DFT results

Task: estimate the DFT-PBEsol result for CdZnS2 [No. 115] (+2.4% biaxial strain in the (001) plane).
Answer: elastic tensor component C33 78.24 GPa, elastic tensor component C44 34.14 GPa, energy difference ΔE with respect to the unstrained lattice 4.458 meV/atom, average in-plane stress (σ_xx + σ_yy)/2 (tensile > 0) 1.461 GPa, Poisson's ratio ν_H in the Hill approximation 0.336 and longitudinal sound speed in the polycrystalline material 4.632 km/s